Simulation summary

* OH-terminated amorphous HfO₂ (6.7 OH nm⁻²), reaction O-H* + Hf(MeCp)2Me(OMe) → O-Hf(MeCp)2Me* + MeOH (Hf(MeCp)2Me(OMe) = methoxo(methyl)bis(methylcyclopentadienyl)hafnium) at a full inhibitor layer of aniline (bound by aniline + OH* → C6H6N* + H2O; 4.2 per nm²), less one molecule per cell,, 1.19 nm² supercell: r2SCAN+rVV10 (remark: not checked against measurements; a surface atom is drawn up, over an unknown barrier; one patch of a glass that a learned potential made) final-state energy with products adsorbed, relative to reactants at infinite separation 0.79 eV, ΔE_rxn (separated reactants → separated products) 1.26 eV
* gaseous Zr(SiMe3)Cl3, name: trichloro(trimethylsilyl)zirconium: ωB97M-V without VV10//ωB97X-D3(BJ) dipole moment 1.01 D
* amorphous In-Ga-Zn oxide (In:Ga:Zn = 2:2:1), O atom (bonded to 3 In and 1 Zn; 2.77 Å from the defect) at interstitial H (charge -1; as H on metal; nearest metals Zn at 1.6 Å, In at 2.0 Å, In at 3.3 Å, Ga at 3.4 Å and In at 3.6 Å): DFT (r2SCAN) (remark: such values missed their lab check; a learned potential made the glass; usually not the lowest form at this charge; includes a lasting rearrangement of the glass) ¹⁷O quadrupolar coupling constant C_Q -3.07 MHz, ηQ 0.20
* N_O in the TiN(001)–m-ZrO₂(010)–TiN(001) capacitor stack, 3.4 Å from the electrode's outer plane at interface 1, in the monoclinic ZrO2, at a site bonded to 1 Ti + 2 Zr, 9.2×10¹³ per cm²: hybrid DFT (HSE06) (remark: one site in one model; the defect moves or rebonds away from this site; another form of the defect shifts it differently; includes a wider rearrangement of the stack; only its sign was checked against measurements) electron injection barrier shift (positive = EWF increase) 0.39 eV